Calculated properties

the reaction SiClOCH3* → SiOCH3* + Cl* on Si-terminated ZrSi2(021) (axes c < a < b) by rev-vdW-DF2 -> TS Si···Cl distance (bond cleavage) 2.73 angstrom, modulus of the imaginary harmonic frequency of the transition structure on a rigid slab 126 cm⁻¹, net Bader charge of the adsorbate at the transition state -0.65 e, zero-point vibrational energy correction to the forward reaction barrier -0.01 eV
elementary step SiH2Cl2* → SiH2Cl* + Cl* on tetragonal WSi2(112) (Si termination) with CH3 pre-adsorbed at 4.8 per nm², surface cell area 1.24 nm² by rev-vdW-DF2 (remark: the barrier may be too high, as the path starts above the reactants' lowest state; the layer rearranges into a higher form than its reference, and a lower one may exist) -> TS Si···Cl distance (bond cleavage) 2.19 angstrom, modulus of the imaginary harmonic frequency of the transition structure on a rigid slab 107 cm⁻¹, net Bader charge of the adsorbate at the transition state -0.38 e, zero-point vibrational energy correction to the forward reaction barrier -0.03 eV
Si2Cl6* dissociation to SiCl2SiCl3* and Cl* on CH3-precovered (8.8 nm⁻²), Si-terminated C54-TiSi2(111), surface cell area 1.36 nm² by rev-vdW-DF2 (remark: the surface itself rearranges; may include a further rebuilding of the surface; the barrier may be too low, as DFT didn't follow the whole path) -> TS Si···Cl distance (bond cleavage) 2.62 angstrom, modulus of the imaginary harmonic frequency of the transition structure on a rigid slab 133 cm⁻¹, net Bader charge of the adsorbate at the transition state -0.69 e, zero-point vibrational energy correction to the forward reaction barrier -0.04 eV
the reaction SiH2Cl2* → SiH2Cl* + Cl* on Si-terminated PtSi(011) (axes b < a < c) precovered with 15.8 Si per nm², 1.58 nm² cell by rev-vdW-DF2 (remark: the search may have missed a lower arrangement of the layer) -> TS Si···Cl distance (bond cleavage) 2.21 angstrom, modulus of the imaginary harmonic frequency of the transition structure on a rigid slab 83 cm⁻¹, net Bader charge of the adsorbate at the transition state -0.32 e, zero-point vibrational energy correction to the forward reaction barrier -0.02 eV